First-principles data

formula  space group  system  theory  remark  result
K₂ZnCl₂F₂  I4/mmm, tetragonal  -  HSE06  -  computed electronic band gap 6.12 eV
Sr3ZrO5  I4/mcm  -  r2SCAN+rVV10  -  bulk modulus B0 75 GPa
Bi2TeBr  R-3m  (0001) surface  the study of adsorption in HSE06 (starting from r2SCAN+rVV10's structures)  -  CO adsorption energy (HSE06) 0.00 eV
LaFe(BO₃)₂ (101̄4)  R3̄, rhombohedral  -  r2SCAN+U  -  specific surface energy 0.70 J/m2
TiV₂N  C222₁, orthorhombic  -  r2SCAN  -  calculated density 5.62 g/cm3; E_hull (compound itself excluded from the hull) 108 meV/atom; E_coh per atom 5.61 eV/atom; electronic density of states at the Fermi level N(EF) 0.68 per eV per atom
V₂In  I4/mmm, tetragonal  -  r2SCAN  -  ΔEf -0.03 eV/atom
Cu2CdGeTe4  I-42m  (112) surface  r2SCAN+rVV10  may be polar  specific surface energy 0.51 J/m2
alpha-Al₂O₃  -  -  DD-RSH-CAM  -  computed DD-RSH-CAM Eg(min. direct) − Eg(fundamental) 0.00 eV